Calculated properties

| crystal | system | theory | magnetic moment within the SiF's atomic spheres (at 103.3 fs) [μB] | magnetic moment within the SiF's atomic spheres (at 131.8 fs) [μB] |
|---|---|---|---|---|
| F-modified (100) Si (2×1 reconstruction, starting termination of one H per dimer atom, 0.8 F-for-H substitutions per nm²) | recoil ejection of SiF from the surface, individual trajectory after a 8.685 eV surface-normal kick toward the vacuum on SiF as a whole, linked to the slab by 3 Si–Si bonds, its Si located 1.51 Å below the uppermost atom, 1.18 nm² cell at 0 K | r2SCAN molecular dynamics | 0.00 | 0.22 |